compound & system & theory & remark & result \\
\hline
amorphous-phase InGaZnO₄ & 24 In atoms, sample 7, generated by quenching, no defect introduced & DFT-r2SCAN & not checked against measurements; a learned potential made the glass & standard deviation over atoms of the initial-state In 1s shift 0.30 eV; lowest initial-state In 1s binding-energy shift (relative to their mean) -0.50 eV; highest initial-state In 1s binding-energy shift (relative to their mean) 0.66 eV \\
SiOCH model surface of methylated a-SiO₂ (2.8 Si-CH₃/nm², 1.4 OH/nm²) & reaction O-H* + Ru(EtCp)2 → O-Ru(EtCp)* + EtCpH (Ru(EtCp)2 = bis(ethylcyclopentadienyl)ruthenium) at a full inhibitor layer of butylphosphonic acid (bound by BuPO3H2 + OH* → PC4H10O3* + H2O; 0.7 per nm²), in-plane cell area 1.45 nm², pressure of the gas 10 Pa & transition-state theory on r2SCAN+rVV10 & not checked against measurements; one patch of a glass that a learned potential made; the slab may have a lower form; with estimated vibrations & log10 of the net rate per site in s⁻¹, ignoring competing reactions (150 °C) -24.0; log10 of the net rate per site in s⁻¹, ignoring competing reactions (250 °C) -18.6; log10 of the net rate per site in s⁻¹, ignoring competing reactions (350 °C) -15.2 \\